compound  symmetry  system  theory  remark  surface energy γ [J/m²]
Zr2CN(10-10) surface  R-3m, No. 166  film 4.7 angstroms in thickness  SevenNet-0 (machine-learned potential)  -  2.6
CuSbS2  Pnma  (100) surface, 6.0 Å film  PBE+D3(BJ)  doubtful: it includes the strain energy of another functional's geometry  0.7
B2 AlNi(110) surface  -  film 6.1 angstroms in thickness  r²SCAN  doubtful: it includes the strain energy of another functional's geometry  1.8
NbTi2CN2(10-10) surface  P-3m1, No. 164  film 10.6 angstroms in thickness  GGA-PBE  -  2.5
PbSn2S3(10-10) surface  P-3m1, No. 164  film 7.2 angstroms in thickness  PET-MAD-S 1.6 (machine-learned potential)  -  0.3
ordered W0.5Mo0.5Si2(100) surface  C2/m, No. 12  film 3.9 angstroms in thickness  MACE-MPA-0 (machine-learned potential)  -  2.2
TaPbS2  P63/mmc  (11-20) surface, 8.4 Å film  r²SCAN+SOC  doubtful: it includes the strain energy of another functional's geometry  1.1
TaW2CN2  Amm2  (010) surface, 17.6 Å film  MACE-MPA-0 (machine-learned potential)  -  2.2